hexagonal Cu5Ag in #187 / vdW-DF-cx (remark: doubtful) / near-Fermi-level density of states (DOS, window half-width ≈ 0.2 eV): 0.316 states/eV per atom